Simulation summary

Formula & Space group & Case & Method & Result \\
\hline
Mo$_{2}$S$_{3}$Te & - & 2D form, -1.5% biaxial strain in its plane & GLLB-SC & computed minimum vertical band gap 2.191 eV \\
Ge$_{2}$Sc$_{2}$Se$_{2}$Te$_{3}$ & No. 8 & - & optB88-vdW & hole effective mass (harmonic mean over directions) 0.242 m_0 \\
Cu$_{3}$O$_{2}$Se & No. 187 & at 2.5 GPa & PBEsol & volume 13.1 Å^3/atom \\
Cd$_{3}$SnSe$_{2}$Te$_{2}$ & No. 99 & -0.8% uniaxial strain along [110] & rev-vdW-DF2 & strain averaged over the two transverse directions 0.199 % \\
Mo3C2 & Pnma & on the lattice of Cr3C2 & LDA & DOS near E$_{F}$ (about ±0.4 eV) 0.371 states/eV per atom \\
orthorhombic cesium lead tribromide & - & - & PBEsol & CBM effective mass 0.60 m_0 \\
BaSrTi2O6 & Amm2 & at 4 GPa & PBEsol & distance from Sr to its farthest first-shell neighbor 2.820 Å; volume strain ε$_{V}$ -2.497 % \\
AuAsZr$_{2}$O$_{6}$ & No. 123 & on the lattice of AuSbZr2O6 & PBEsol & mean NN distance 2.188 Å; mean distance d$_{avg}$ of the 12 nearest atoms from the As site 2.659 Å \\